Relaxed structures from a DFT study of an adatom of Pd on free-standing monolayer 1T-HfSe2

They can include metastable forms and reference structures, such as a clean host or a free molecule. Learned potentials proposed many of the starting structures, and made any amorphous part.

A slab (Hf36PdSe72, charge +2), relaxed in HSE06:
109
Lattice="22.623 0 0 -11.3115 19.5921 0 0 0 19" pbc="T T F"
Se 5.63 1.072 7.635
Se 9.426 1.077 7.604
Se 13.224 1.076 7.631
Se 7.537 4.344 7.589
Se 11.319 4.344 7.587
Se 3.767 4.351 7.606
Se 15.094 4.353 7.61
Se 1.858 7.603 7.635
Se 5.647 7.618 7.589
Se 9.424 7.615 7.574
Se 13.206 7.618 7.585
Se 16.995 7.606 7.63
Se -3.755 10.883 7.622
Se -0.007 10.881 7.623
Se 3.76 10.887 7.603
Se 7.538 10.893 7.586
Se 11.317 10.891 7.584
Se 15.095 10.89 7.598
Se -5.649 14.162 7.621
Se -1.881 14.151 7.617
Se 1.887 14.162 7.619
Se 5.659 14.177 7.63
Se 9.432 14.159 7.611
Se 13.199 14.177 7.629
Se -3.777 17.41 7.623
Se 0.012 17.41 7.62
Se 1.822 1.049 7.738
Se 17.038 1.06 7.741
Se -0.067 4.318 7.738
Se 18.924 4.317 7.742
Se -1.883 7.598 7.672
Se -7.558 17.426 7.67
Se 3.797 17.429 7.663
Se 7.553 17.489 7.742
Se 11.313 17.492 7.742
Se 20.737 1.086 7.837
Hf 9.427 3.264 9.147
Hf 7.546 6.533 9.143
Hf 11.311 6.534 9.138
Hf 5.656 9.795 9.146
Hf 9.43 9.792 9.136
Hf 13.198 9.795 9.141
Hf 3.774 0.002 9.24
Hf 15.08 0.002 9.233
Hf 1.925 3.287 9.162
Hf 5.674 3.261 9.173
Hf 13.179 3.265 9.17
Hf 16.926 3.292 9.175
Hf 0.006 6.531 9.242
Hf 3.776 6.547 9.173
Hf 15.076 6.55 9.172
Hf 18.844 6.535 9.24
Hf -5.653 9.802 9.167
Hf -1.887 9.793 9.201
Hf 1.881 9.801 9.173
Hf 7.532 13.044 9.17
Hf 11.326 13.043 9.171
Hf -7.533 13.059 9.165
Hf -3.769 13.06 9.179
Hf -0.003 13.06 9.178
Hf 3.766 13.062 9.166
Hf -5.658 16.324 9.2
Hf -1.886 16.322 9.178
Hf 1.886 16.325 9.195
Hf 5.658 16.321 9.233
Hf 9.43 16.274 9.178
Hf 13.198 16.315 9.238
Hf -3.767 19.583 9.173
Hf -0.001 19.585 9.168
Hf 18.866 0.005 9.424
Hf 22.611 0.001 9.429
Hf 20.735 3.252 9.43
Se 7.552 2.178 10.725
Se 11.301 2.177 10.724
Se 5.666 5.446 10.715
Se 9.425 5.442 10.7
Se 13.178 5.448 10.713
Se 3.78 8.715 10.725
Se 7.542 8.703 10.7
Se 11.306 8.703 10.698
Se 15.07 8.719 10.721
Se 9.424 11.949 10.712
Se -5.658 11.97 10.732
Se -1.885 11.981 10.746
Se 1.886 11.97 10.735
Se 5.652 11.96 10.723
Se 13.202 11.955 10.72
Se -3.763 15.233 10.745
Se -0.004 15.235 10.743
Se -1.885 18.503 10.735
Se 3.801 2.2 10.761
Se 15.048 2.196 10.762
Se 1.924 5.456 10.761
Se 16.921 5.468 10.761
Se -3.785 8.729 10.764
Se 0.007 8.726 10.767
Se -7.528 15.211 10.763
Se 3.757 15.215 10.76
Se 7.541 15.193 10.762
Se 11.313 15.182 10.761
Se -5.636 18.498 10.766
Se 1.861 18.5 10.76
Se 0.186 2.281 10.926
Se 18.657 2.284 10.945
Se -1.894 5.488 10.86
Se 9.424 18.277 10.949
Se -9.388 18.468 10.858
Se 5.605 18.47 10.85
Pd 20.732 1.083 11.426

A slab (Hf36PdSe72, charge +1, net moment 1 μB), relaxed in HSE06:
109
Lattice="22.623 0 0 -11.3115 19.5921 0 0 0 19" pbc="T T F"
Se 5.632 1.074 7.637
Se 9.428 1.075 7.611
Se 13.222 1.073 7.639
Se 7.536 4.345 7.589
Se 11.318 4.346 7.591
Se 3.763 4.352 7.612
Se 15.089 4.352 7.612
Se 1.859 7.608 7.634
Se 5.647 7.619 7.586
Se 9.43 7.618 7.575
Se 13.208 7.62 7.59
Se 16.996 7.606 7.639
Se -3.761 10.883 7.631
Se -0.012 10.884 7.629
Se 3.758 10.893 7.603
Se 7.538 10.894 7.585
Se 11.318 10.895 7.587
Se 15.096 10.892 7.609
Se -5.654 14.163 7.63
Se -1.887 14.153 7.627
Se 1.881 14.164 7.629
Se 5.654 14.18 7.633
Se 9.426 14.162 7.613
Se 13.198 14.18 7.636
Se -3.779 17.41 7.631
Se 0.007 17.411 7.632
Se 1.82 1.054 7.746
Se 17.032 1.051 7.743
Se -0.068 4.319 7.744
Se 18.921 4.319 7.745
Se -1.886 7.6 7.677
Se -7.562 17.428 7.675
Se 3.789 17.428 7.676
Se 7.541 17.493 7.746
Se 11.308 17.492 7.749
Se 20.741 1.088 7.844
Hf 9.428 3.266 9.148
Hf 7.544 6.534 9.136
Hf 11.309 6.534 9.141
Hf 5.657 9.796 9.141
Hf 9.426 9.794 9.135
Hf 13.198 9.796 9.146
Hf 3.772 0.007 9.24
Hf 15.082 0.006 9.243
Hf 1.923 3.289 9.172
Hf 5.673 3.264 9.172
Hf 13.183 3.263 9.175
Hf 16.934 3.286 9.169
Hf 0.009 6.533 9.241
Hf 3.777 6.548 9.172
Hf 15.079 6.546 9.176
Hf 18.848 6.53 9.246
Hf -5.651 9.801 9.178
Hf -1.884 9.794 9.206
Hf 1.883 9.802 9.172
Hf 7.53 13.048 9.171
Hf 11.322 13.048 9.172
Hf -7.535 13.063 9.175
Hf -3.767 13.063 9.187
Hf -0.001 13.063 9.186
Hf 3.766 13.062 9.171
Hf -5.658 16.329 9.206
Hf -1.884 16.325 9.188
Hf 1.889 16.328 9.206
Hf 5.66 16.32 9.241
Hf 9.425 16.282 9.178
Hf 13.193 16.322 9.242
Hf -3.768 19.588 9.177
Hf 0 19.587 9.18
Hf 18.87 0.006 9.437
Hf 22.609 0.009 9.44
Hf 20.742 3.249 9.44
Se 7.555 2.184 10.725
Se 11.3 2.184 10.727
Se 9.428 5.447 10.699
Se 5.675 5.452 10.712
Se 13.184 5.451 10.715
Se 3.786 8.719 10.72
Se 7.547 8.705 10.695
Se 11.309 8.706 10.698
Se 15.07 8.717 10.725
Se -5.657 11.971 10.74
Se 1.89 11.971 10.736
Se 5.654 11.956 10.72
Se 9.428 11.952 10.711
Se 13.199 11.959 10.724
Se -1.884 18.507 10.742
Se 3.81 2.203 10.762
Se 15.047 2.203 10.762
Se 1.933 5.469 10.76
Se 16.926 5.462 10.762
Se -3.779 8.728 10.769
Se 0.015 8.729 10.766
Se -1.884 11.981 10.751
Se -7.528 15.217 10.767
Se -3.764 15.236 10.751
Se -0.005 15.235 10.751
Se 3.76 15.215 10.766
Se 7.541 15.185 10.761
Se 11.311 15.19 10.764
Se -5.631 18.504 10.767
Se 1.865 18.502 10.769
Se 0.198 2.29 10.941
Se 18.662 2.286 10.933
Se -1.879 5.494 10.862
Se 9.426 18.277 10.947
Se -9.375 18.474 10.859
Se 5.614 18.473 10.86
Pd 20.745 1.086 11.425

A slab (Hf36PdSe72), relaxed in HSE06:
109
Lattice="22.623 0 0 -11.3115 19.5921 0 0 0 19" pbc="T T F"
Se 5.649 1.09 7.425
Se 9.425 1.093 7.391
Se 13.2 1.093 7.393
Se 16.974 1.091 7.43
Se -0.001 4.338 7.449
Se 3.768 4.348 7.426
Se 18.854 4.349 7.432
Se 7.535 4.351 7.404
Se 11.313 4.356 7.397
Se 15.09 4.351 7.41
Se -1.883 7.611 7.399
Se 1.882 7.611 7.396
Se 5.658 7.616 7.393
Se 9.429 7.619 7.398
Se 13.197 7.619 7.401
Se 16.965 7.616 7.4
Se -3.773 10.882 7.383
Se -0.001 10.881 7.377
Se 3.773 10.883 7.379
Se 7.546 10.884 7.395
Se 11.313 10.893 7.41
Se 15.078 10.884 7.399
Se -1.888 14.15 7.375
Se -5.662 14.154 7.397
Se 1.888 14.151 7.374
Se 5.662 14.155 7.395
Se 9.432 14.154 7.43
Se 13.192 14.153 7.431
Se -7.555 17.423 7.446
Se -3.778 17.416 7.393
Se 0 17.418 7.377
Se 3.779 17.418 7.394
Se 7.555 17.424 7.448
Se 1.87 1.08 7.502
Se 20.752 1.081 7.504
Se 11.311 17.432 7.502
Hf 11.312 0 8.939
Hf -5.655 9.795 8.948
Hf -1.886 9.799 8.941
Hf 1.886 9.799 8.937
Hf 5.655 9.795 8.942
Hf -3.768 13.059 8.939
Hf 0 13.061 8.928
Hf 3.768 13.059 8.936
Hf -1.883 16.325 8.934
Hf 1.883 16.325 8.935
Hf 3.796 0.003 9.012
Hf 18.828 0.003 9.015
Hf -1.896 3.281 9.016
Hf 1.897 3.282 9.012
Hf 5.665 3.271 8.983
Hf 9.429 3.267 8.954
Hf 13.194 3.266 8.957
Hf 16.959 3.271 8.989
Hf -3.771 6.536 8.964
Hf 0 6.541 8.972
Hf 3.772 6.537 8.958
Hf 7.543 6.533 8.954
Hf 11.312 6.531 8.958
Hf 15.081 6.533 8.961
Hf 9.426 9.794 8.958
Hf 13.198 9.794 8.961
Hf -7.535 13.056 8.964
Hf 7.535 13.055 8.961
Hf 11.312 13.052 8.99
Hf -5.648 16.321 8.968
Hf 5.648 16.322 8.967
Hf 9.416 16.306 9.013
Hf 13.206 16.307 9.012
Hf -3.762 19.59 8.956
Hf 3.762 19.59 8.959
Hf 0 -0.002 9.068
Se 7.556 2.175 10.521
Se 11.311 2.172 10.508
Se 15.067 2.174 10.525
Se 9.427 5.443 10.513
Se 13.194 5.442 10.516
Se -1.896 5.487 10.542
Se 1.899 5.487 10.539
Se 5.662 5.455 10.522
Se 16.962 5.454 10.529
Se -3.769 8.723 10.509
Se 0.001 8.728 10.508
Se 3.77 8.722 10.504
Se 7.536 8.709 10.51
Se 11.311 8.705 10.516
Se 15.086 8.71 10.515
Se -5.642 11.968 10.508
Se -1.88 11.977 10.494
Se 1.881 11.976 10.492
Se 5.642 11.966 10.504
Se 9.417 11.961 10.526
Se 13.205 11.962 10.529
Se -7.507 15.207 10.539
Se -3.752 15.23 10.505
Se 0 15.234 10.49
Se 3.753 15.229 10.504
Se 7.507 15.205 10.539
Se -5.609 18.492 10.536
Se -1.873 18.496 10.501
Se 1.872 18.495 10.503
Se 5.61 18.491 10.538
Se 3.789 2.187 10.559
Se 18.836 2.186 10.564
Se 0.001 2.337 10.622
Se 11.312 15.221 10.563
Se -9.287 18.424 10.619
Se 9.288 18.423 10.62
Pd 0.001 0 11.626

A slab (Hf36PdSe72, charge +2), relaxed in rev-vdW-DF2:
109
Lattice="22.4991 0 0 -11.2495 19.4848 0 0 0 19" pbc="T T F"
Se 5.63 1.095 7.446
Se 9.375 1.093 7.426
Se 13.124 1.093 7.426
Se 16.869 1.095 7.445
Se 3.764 4.328 7.445
Se 7.496 4.328 7.445
Se 11.25 4.333 7.439
Se 15.003 4.328 7.445
Se 18.736 4.328 7.445
Se -1.879 7.567 7.408
Se 1.88 7.567 7.408
Se 5.634 7.572 7.426
Se 9.377 7.576 7.439
Se 13.122 7.576 7.439
Se 16.865 7.572 7.426
Se -3.76 10.819 7.397
Se 0 10.819 7.384
Se 3.76 10.819 7.397
Se 7.509 10.819 7.426
Se 11.25 10.829 7.445
Se 14.99 10.819 7.426
Se -5.636 14.074 7.409
Se -1.88 14.075 7.384
Se 1.88 14.075 7.384
Se 5.636 14.074 7.409
Se 9.383 14.061 7.445
Se 13.116 14.061 7.446
Se -3.757 17.329 7.409
Se 0 17.331 7.397
Se 3.757 17.329 7.409
Se 1.868 1.078 7.491
Se 20.632 1.078 7.491
Se 0 4.312 7.452
Se -7.515 17.329 7.453
Se 7.515 17.329 7.452
Se 11.25 17.328 7.491
Hf 0 0 9.018
Hf 3.793 0.007 9.023
Hf 11.25 0.001 8.992
Hf 18.706 0.007 9.022
Hf 1.903 3.279 9.022
Hf 5.643 3.258 9.047
Hf 9.381 3.252 9.019
Hf 13.119 3.252 9.018
Hf 16.856 3.258 9.046
Hf 20.596 3.28 9.022
Hf -3.756 6.509 9.003
Hf 0 6.514 8.992
Hf 3.755 6.509 9.003
Hf 7.506 6.498 9.018
Hf 11.249 6.496 9.02
Hf 14.993 6.498 9.018
Hf -5.625 9.742 8.992
Hf -1.875 9.748 8.966
Hf 1.876 9.748 8.966
Hf 5.626 9.742 8.992
Hf 9.375 9.736 9.018
Hf 13.124 9.736 9.018
Hf -7.49 12.978 9.004
Hf -3.744 12.985 8.966
Hf 0 12.989 8.952
Hf 3.745 12.986 8.966
Hf 7.49 12.978 9.003
Hf 11.25 12.969 9.047
Hf -5.606 16.227 8.993
Hf -1.868 16.234 8.966
Hf 1.87 16.234 8.966
Hf 5.607 16.227 8.993
Hf 9.36 16.197 9.023
Hf 13.14 16.197 9.023
Hf -3.734 19.483 9.004
Hf 3.734 19.483 9.003
Se -1.868 11.911 10.542
Se 1.868 11.911 10.541
Se 0 15.146 10.542
Se 3.751 2.166 10.606
Se 7.512 2.155 10.598
Se 11.25 2.154 10.587
Se 14.988 2.155 10.598
Se 18.748 2.166 10.606
Se -1.878 5.448 10.588
Se 1.878 5.448 10.588
Se 5.622 5.427 10.598
Se 9.375 5.413 10.596
Se 13.124 5.413 10.596
Se 16.877 5.427 10.597
Se -3.74 8.676 10.567
Se 0 8.678 10.555
Se 3.74 8.676 10.567
Se 7.49 8.666 10.587
Se 11.25 8.659 10.596
Se 15.009 8.666 10.587
Se -5.605 11.908 10.567
Se 5.606 11.908 10.567
Se 9.361 11.902 10.598
Se 13.139 11.902 10.598
Se -7.47 15.134 10.589
Se -3.734 15.146 10.556
Se 3.734 15.146 10.555
Se 7.47 15.134 10.588
Se 11.25 15.153 10.607
Se -5.592 18.387 10.589
Se -1.865 18.385 10.567
Se 1.866 18.385 10.567
Se 5.592 18.387 10.588
Se 0 2.326 10.661
Se -9.235 18.322 10.662
Se 9.235 18.322 10.661
Pd 0 0.001 11.616

A slab (Hf36PdSe72, charge +1, net moment 1 μB), relaxed in rev-vdW-DF2:
109
Lattice="22.4991 0 0 -11.2495 19.4848 0 0 0 19" pbc="T T F"
Se 5.626 1.09 7.441
Se 9.374 1.09 7.416
Se 13.125 1.09 7.415
Se 16.873 1.09 7.44
Se 3.757 4.327 7.44
Se 7.494 4.326 7.431
Se 11.249 4.331 7.423
Se 15.005 4.326 7.43
Se 18.742 4.327 7.439
Se -1.876 7.568 7.404
Se 1.876 7.568 7.404
Se 5.631 7.572 7.414
Se 9.377 7.575 7.421
Se 13.122 7.575 7.421
Se 16.868 7.572 7.413
Se -3.756 10.821 7.39
Se 0 10.82 7.382
Se 3.756 10.821 7.39
Se 7.506 10.821 7.413
Se 11.249 10.831 7.427
Se 14.993 10.821 7.412
Se -5.633 14.076 7.403
Se -1.879 14.075 7.382
Se 1.879 14.075 7.382
Se 5.633 14.076 7.404
Se 9.38 14.067 7.437
Se 13.119 14.067 7.437
Se -3.757 17.326 7.405
Se 0 17.328 7.392
Se 3.757 17.326 7.405
Se 1.867 1.078 7.497
Se 20.632 1.077 7.497
Se 0.001 4.314 7.451
Se -7.514 17.329 7.451
Se 7.514 17.329 7.452
Se 11.249 17.329 7.495
Hf 0 12.989 8.949
Hf 0 -0.001 9.033
Hf 3.786 0.003 9.028
Hf 11.249 0 8.981
Hf 18.712 0.004 9.028
Hf 1.895 3.275 9.028
Hf 5.638 3.255 9.032
Hf 9.379 3.251 9.001
Hf 13.12 3.251 9
Hf 16.861 3.255 9.03
Hf 20.604 3.275 9.027
Hf -3.753 6.504 8.992
Hf 0 6.512 8.991
Hf 3.754 6.505 8.993
Hf 7.504 6.497 8.999
Hf 11.25 6.496 9.001
Hf 14.996 6.497 8.997
Hf -5.625 9.741 8.978
Hf -1.877 9.746 8.962
Hf 1.876 9.747 8.962
Hf 5.625 9.741 8.979
Hf 9.374 9.737 8.997
Hf 13.125 9.738 8.996
Hf -7.492 12.981 8.991
Hf -3.746 12.985 8.962
Hf 3.745 12.985 8.962
Hf 7.492 12.98 8.992
Hf 11.249 12.973 9.026
Hf -5.609 16.227 8.991
Hf -1.87 16.234 8.962
Hf 1.869 16.234 8.962
Hf 5.609 16.227 8.991
Hf 9.36 16.203 9.026
Hf 13.138 16.204 9.025
Hf -3.737 19.483 8.995
Hf 3.737 19.483 8.994
Se 0 8.679 10.55
Se -1.869 11.911 10.536
Se 1.869 11.911 10.536
Se -3.733 15.144 10.55
Se 0 15.147 10.536
Se 3.733 15.145 10.55
Se 3.756 2.169 10.603
Se 7.513 2.158 10.583
Se 11.25 2.157 10.57
Se 14.987 2.159 10.582
Se 18.743 2.169 10.602
Se 5.626 5.427 10.583
Se 9.375 5.413 10.576
Se 13.124 5.413 10.575
Se 16.873 5.427 10.581
Se -1.883 5.455 10.582
Se 1.882 5.454 10.583
Se -3.744 8.676 10.554
Se 3.744 8.676 10.555
Se 7.493 8.664 10.568
Se 11.25 8.659 10.574
Se 15.006 8.664 10.567
Se -5.608 11.904 10.554
Se 5.608 11.904 10.555
Se 9.364 11.899 10.58
Se 13.136 11.898 10.579
Se -7.467 15.126 10.581
Se 7.467 15.126 10.582
Se 11.25 15.146 10.6
Se -5.586 18.386 10.584
Se -1.864 18.388 10.557
Se 1.864 18.388 10.557
Se 5.586 18.386 10.584
Se -0.001 2.333 10.66
Se -9.231 18.316 10.66
Se 9.231 18.317 10.66
Pd 0.001 0 11.618

A slab (Hf36PdSe72), relaxed in rev-vdW-DF2:
109
Lattice="22.4991 0 0 -11.2495 19.4848 0 0 0 19" pbc="T T F"
Se 5.596 1.058 7.643
Se 9.375 1.058 7.606
Se 13.154 1.059 7.644
Se 3.737 4.323 7.612
Se 7.49 4.317 7.573
Se 11.259 4.317 7.574
Se 15.011 4.324 7.614
Se 1.839 7.565 7.643
Se 5.608 7.577 7.573
Se 9.375 7.578 7.552
Se 13.141 7.577 7.574
Se 16.91 7.565 7.644
Se -3.737 10.824 7.641
Se -0.013 10.824 7.64
Se 3.728 10.839 7.605
Se 7.493 10.841 7.574
Se 11.257 10.841 7.574
Se 15.021 10.838 7.607
Se -5.62 14.085 7.641
Se -1.875 14.073 7.638
Se 1.87 14.086 7.64
Se 5.618 14.111 7.644
Se 9.375 14.087 7.613
Se 13.131 14.11 7.644
Se -3.758 17.31 7.641
Se 0.008 17.311 7.641
Se -1.875 7.555 7.694
Se -7.52 17.332 7.695
Se 3.77 17.332 7.695
Se 1.807 1.038 7.766
Se 16.943 1.039 7.766
Se -0.073 4.294 7.765
Se 18.822 4.294 7.766
Se 7.495 17.402 7.766
Se 11.254 17.402 7.766
Se 20.625 1.083 7.871
Hf 9.376 3.249 9.143
Hf 7.502 6.496 9.128
Hf 11.248 6.497 9.13
Hf 5.625 9.742 9.143
Hf 9.374 9.741 9.13
Hf 13.125 9.742 9.144
Hf 5.638 3.244 9.185
Hf 13.113 3.245 9.185
Hf 1.906 3.266 9.195
Hf 16.846 3.264 9.196
Hf 3.753 6.509 9.184
Hf 14.997 6.507 9.186
Hf -5.622 9.746 9.199
Hf -1.875 9.737 9.233
Hf 1.873 9.747 9.197
Hf -7.495 12.991 9.199
Hf -3.748 12.992 9.215
Hf -0.002 12.992 9.215
Hf 3.746 12.992 9.197
Hf 7.488 12.981 9.185
Hf 11.26 12.98 9.187
Hf -5.63 16.241 9.234
Hf -1.875 16.236 9.215
Hf 1.88 16.242 9.233
Hf 9.375 16.2 9.195
Hf -3.748 19.482 9.198
Hf -0.002 19.482 9.199
Hf 3.752 0.01 9.279
Hf 14.997 0.011 9.279
Hf 0.01 6.494 9.278
Hf 18.739 6.493 9.279
Hf 5.632 16.232 9.28
Hf 13.117 16.23 9.278
Hf 18.769 0.01 9.487
Hf 22.483 0.011 9.489
Hf 20.626 3.229 9.488
Se 7.52 2.179 10.748
Se 11.229 2.18 10.749
Se 5.649 5.427 10.733
Se 9.374 5.421 10.708
Se 13.1 5.427 10.734
Se 3.772 8.672 10.748
Se 7.506 8.657 10.707
Se 11.243 8.657 10.708
Se 14.977 8.672 10.749
Se 5.626 11.883 10.748
Se 9.374 11.88 10.734
Se 13.123 11.884 10.75
Se 3.804 2.199 10.802
Se 14.946 2.198 10.802
Se 1.93 5.444 10.801
Se 16.82 5.443 10.802
Se -3.763 8.687 10.812
Se 0.014 8.687 10.812
Se -5.629 11.906 10.78
Se -1.875 11.916 10.794
Se 1.879 11.905 10.779
Se -7.484 15.13 10.813
Se 3.734 15.13 10.812
Se 7.502 15.093 10.802
Se 11.248 15.093 10.802
Se -3.743 15.152 10.794
Se -0.007 15.152 10.794
Se -5.595 18.402 10.812
Se -1.875 18.408 10.78
Se 1.845 18.402 10.812
Se -1.875 5.473 10.914
Se -9.322 18.373 10.915
Se 5.573 18.373 10.914
Se 0.221 2.293 10.997
Se 18.529 2.293 10.996
Se 9.376 18.149 10.997
Pd 20.622 1.083 11.448
